Simulation summary

[PBEsol] TaKF6 in #225: lowest optical-branch frequency at the BZ center (negative for an imaginary mode) = 15.82 cm⁻¹, ε∞ (isotropic average) = 1.742, long-wavelength index of refraction (isotropic average) = 1.320, extraordinary minus ordinary refractive index = 0.000